Ba$_{2}$MgPt$_{4}$Ge$_{3}$ (space group No. 115) | DFT-r2SCAN | magnitude of e²qQ/h at the Mg site: 5.04 MHz | highest-frequency Mg NQR line: 1.51 MHz
Y2Ru (space group I4/mcm) | DFT-r2SCAN | single-crystal elastic constant C11: 138 GPa | single-crystal elastic constant C12: 65.0 GPa | single-crystal elastic constant C13: 39.9 GPa | single-crystal elastic constant C33: 140 GPa | single-crystal elastic constant C44: 9.2 GPa | single-crystal elastic constant C66: 41.0 GPa